Compound & Symmetry & Case & Theory & Remark & Result & experiment \\
\hline
Nb10Pb7 & P-31m & - & HISS & - & calculated energy band gap 0.00 eV & - \\
monoclinic AgBi2In8 & C2/m & -1.2% biaxial strain in the (100) plane & vdW-DF-cx & - & calculated energy band gap 0.00 eV & - \\
monoclinic Al2Au2S3Se & C2 & - & PBEsol+D3 & - & volume 20.0 Å³ per atom & - \\
triclinic C4H4Cl2 & P-1 & - & sX-LDA & - & calculated minimum direct band gap 3.455 eV & - \\
trigonal AgCu2Ga4Ir & P3m1 & - & hybrid DFT (HSE06) & - & calculated energy band gap 0.00 eV & - \\
La2AgPb & Fm-3m & - & DFT (r2SCAN) & - & formation enthalpy -0.54 eV atom⁻¹ & - \\
orthorhombic Cd3SSeTe & Imm2 & - & BLYP & - & formation enthalpy -0.47 eV atom⁻¹ & - \\
tetragonal Al2LaLuO6 & P4/mmm & at 12 GPa & TPSS & - & reciprocal of the direction-averaged inverse hole effective mass 0.839 m₀ & - \\
orthorhombic AuCu2GaTe4 & Pmm2 & - & r2SCAN-L & - & calculated energy band gap 0.00 eV & - \\
TaSbRh6 & P4/mmm & - & DFT (r2SCAN) & - & volume 14.8 Å³ per atom & - \\
tetragonal Cd2Mg2S3Se & P4/mmm & - & MACE-MPA-0 (machine-learned potential) & without LO-TO splitting & ω_max(Γ) 247 cm^-1 & - \\
monoclinic AlMg2Zn & Pm & - & DFT (r2SCAN) & - & calculated energy band gap 0.00 eV & - \\
tetragonal AgCuIn & I4/mmm & - & DFT-LDA & - & density of states within about 0.2 eV of the Fermi energy 0.390 states/eV per atom & - \\
rhombohedral Al3Cu3Rh & R3m & - & PET-OMat-S (machine-learned potential) & - & C44 42.70 GPa; isotropic Poisson ratio (VRH) 0.328; v_L (polycrystal) 5.316 km s⁻¹; transverse wave speed c_T in a polycrystalline solid 2.689 km s⁻¹; θ_D from the mean sound velocity 375.2 K & - \\
Sr10N4SeS3 & P1 & -3% biaxial strain in the (010) plane & PET-OMAD-S (machine-learned potential) & - & volume 23.7 Å³ per atom & - \\
Ni4CuIn & F-43m & - & MACE-MPA-0 (machine-learned potential) & - & Hill-averaged shear modulus G_H 52.55 GPa; isotropic Young's modulus in the Voigt–Reuss–Hill (VRH) scheme 141.1 GPa; C11 205.5 GPa; C12 120.9 GPa; C44 60.72 GPa; isotropic Poisson ratio (VRH) 0.342 & - \\
monoclinic As3Li4PSr4 & Pm & - & PBEsol+D3(BJ) & - & reciprocal of the direction-averaged inverse hole effective mass 0.294 m₀ & - \\
monoclinic MnO4TiV & Cm & +0.8% biaxial strain in the (010) plane & DFT (r2SCAN) & - & magnetization M 0.39 μB per atom & - \\
orthorhombic AsSb2SeY4 & Cmmm & - & DFT-LDA & - & density of states within about 0.4 eV of the Fermi energy 0.274 states/eV per atom & - \\
L12 GeMn3 & - & - & LAK & - & magnetization M 2.42 μB per atom & GeMn3 (D0_22, I4/mmm): saturation moment per atom = 0.23 μB (298 K, composition Mn3.4Ge) \\
monoclinic B6MnV & Cm & - & DFT (r2SCAN) & - & magnetization M 0.16 μB per atom & - \\
AgCu & R-3m & -1.5% uniaxial strain along [0001] & vdW-DF-cx & - & density of states within about 0.2 eV of the Fermi energy 0.285 states/eV per atom; average v_F 12.20 10⁵ m/s; strain energy E_s 1.875 meV atom⁻¹; tension-positive uniaxial stress -2.652 GPa & - \\
Ti3VCrN5 & R3m & +2% biaxial strain in the (0001) plane & hybrid DFT (HSE06) & - & magnetization M 0.37 μB per atom & - \\
tetragonal CoNiSi & P4/nmm & - & MACE-MPA-0 (machine-learned potential) & - & C44 16.58 GPa; isotropic Poisson ratio (VRH) 0.402; v_L (polycrystal) 5.800 km s⁻¹; transverse wave speed c_T in a polycrystalline solid 2.350 km s⁻¹; θ_D from the mean sound velocity 350.4 K & - \\